Formula & Space group & System & Functional & Total magnetic moment per atom [μB/atom] \\
\hline
La2Ni4CoSi3 & P-4m2 & +5.4% shear strain between [100] and [001] & MS1 & 0.2 \\
BaNdV$_2$O$_5$ & P4/mmm & keeping the BaNdMn$_2$O$_5$ lattice & MS-B86bl & 0.7 \\
Ni$_3$FePt$_4$ & P4/mmm & - & LAK & 1.0 \\
MnPd5 & Amm2 & +0.75% uniaxial strain along [100] & PBEsol & 0.0 \\
RuCo$_2$NiAl$_2$ & P3m1 & - & r2SCAN & 0.4 \\
Rb2MoOCl5 & I4mm & -1% biaxial strain in the (110) plane & DD-r2SCANH & 0.1 \\
FePt$_4$Ni$_4$ & I4/mmm & - & PBEsol & 0.8 \\
VSb$_3$S$_8$ & R$\bar{3}$m & - & vdW-DF2 & 0.0 \\
AuMnO2 & R-3m & - & PBEsol+SOC & 1.0 \\
SnReF$_6$ & R$\bar{3}$ & keeping the PbReF$_6$ lattice & HSE06 & 0.4 \\
europium hydride chloride (EuHCl) & P4/nmm & -1% uniaxial deformation along [110] & PBEsol & 2.3 \\
Hf$_2$MnAu$_9$ & P4/mmm & - & optPBE-vdW & 0.4 \\